First-principles data

We ran PBE on a (11$\bar{2}$0) slab of ordered Sc$_{0.5}$Al$_{0.5}$N (P3m1) (10.0 Å film) (remark: doubtful: it includes the strain energy of another functional's geometry) and found that its specific surface energy is 1.35 J/m².

When a (100) slab of W$_3$Ti (C2/m) (8.9 Å film) is calculated with PET-OMAD-S (machine-learned potential), the specific surface energy is 3.16 J/m².

When a (010) slab of Co$_2$AgLiO$_4$ (C2/m) (5.7 Å film) is calculated with PBE (remark: doubtful: it includes the strain energy of another functional's geometry), the specific surface energy is 1.15 J/m².

When a (100) slab of OsS$_2$ (Pnnm) (9.0 Å film) is calculated with PET-MAD-S 1.6 (machine-learned potential), the specific surface energy is 2.08 J/m².

When the (001) surface of AgReO4 (I41/a) (11.3 Å film) is calculated with SCAN (remark: doubtful: it includes the strain energy of another functional's geometry), the specific surface energy is 0.31 J/m².

When a (110) slab of GaCo$_3$Fe$_2$ (P4/mmm) (8.0 Å film) is calculated with PET-OMat-S (machine-learned potential), the specific surface energy is 1.96 J/m².

When a (10$\bar{1}$0) slab of TlKCl$_2$ (P$\bar{3}$m1) (11.2 Å film) is calculated with LDA (remark: doubtful: it includes the strain energy of another functional's geometry), the specific surface energy is 0.22 J/m².

We ran PBE on a (010) slab of GaIn$_2$P$_2$As (Imm2) (12.3 Å film) (remark: doubtful: it includes the strain energy of another functional's geometry) and found that its specific surface energy is 0.62 J/m².

We ran PET-OMat-S (machine-learned potential) on the (0001) surface of C40 CrSi2 (P6222) (6.4 Å film) and found that its specific surface energy is 1.74 J/m².

When the (0001) surface of BaPb3 (R-3m) (14.3 Å film) is calculated with PBE (remark: doubtful: it includes the strain energy of another functional's geometry), the specific surface energy is 0.36 J/m².

When a (110) slab of SnSeS (Imma) (8.0 Å film) is calculated with r2SCAN, the specific surface energy is 0.33 J/m².

When a (110) slab of ReTaSi$_4$ (C2/m) (9.0 Å film) is calculated with PBE, the specific surface energy is 1.82 J/m².